First-principles data

orthorhombic Cu2SnSSe2 (space group Cmc2_1, #36), (110) surface plane, 11.8 Å thin film | r2SCAN+D3(BJ)-ATM | surface energy γ 0.51 J m-2
tetragonal La4PdNi (space group P4/mcc, #124), neutral lanthanum vacancy defect, 24-atom simulation cell | GGA-PBEsol | mean density of states in a window of roughly ±0.4 eV centred on E_F 1.175 states/eV per atom
8H-CdI2 (space group P3m1, #156), sulfur replacing iodine (site 2 of 8), 1 of 24 replaced | DD-RSH-CAM | computed widest band gap in the vicinity of the Fermi level 2.037 eV | computed energy separation between the highest filled and lowest empty states 1.772 eV | net spin magnetic moment per cell 1 μ_B | maximum local spin moment 0.666 μ_B [experiment: undoped CdI2 (phase not stated): band gap = 3.5 eV]
triclinic Rb2Hg3Sn2S8 (space group P-1, #2) | HISS+SOC | computed E_g 3.21 eV [experiment: Rb2Hg3Sn2S8 (monoclinic): band gap = 2.4 eV]
hexagonal PdAg (space group P-6m2, #187), (11-20) surface plane, 4.2 Å thin film | optB88-vdW (remark: doubtful: it includes the strain energy of another functional's geometry) | surface energy γ 1.47 J m-2
monoclinic CaSe2O5 (space group C2/c, #15), (001) surface plane, 10.7 Å thin film | HISS | computed minimum direct energy gap 5.621 eV
rhombohedral MgY3O (space group R-3m, #166), lead replacing magnesium, 1 of 7 replaced | PET-OMAD-S (machine-learned potential) | energy of substitution -1.16 eV
tetragonal CoPtCu (space group P4mm, #99), (110) surface plane, 7.6 Å thin film | EAM (force field) | surface energy γ 2.34 J m-2
orthorhombic RbHg2InTe4 (space group I222, #23) | HSE | unit cell dimension a 7.384 Å | lattice parameter b 9.083 Å | lattice parameter c 9.718 Å | volumetric mass density 5.666 g/cm^3 | mean nearest-neighbour (NN) spacing 2.831 Å | shortest interatomic distance d_min 2.653 Å
tetragonal Hf4ZrCN4 (space group I4mm, #107), arsenic replacing nitrogen (site 1 of 4), 1 of 20 replaced | TM (remark: doubtful: it includes the strain energy of another functional's geometry) | energy of substitution 4.99 eV
orthorhombic AgGaSO (space group I2_12_12_1, #24) | HSE | computed E_g 1.38 eV
AlB2-type ScB2, nitrogen replacing boron, 1 of 16 replaced | r2SCAN+D3(BJ)-ATM | energy of substitution 0.63 eV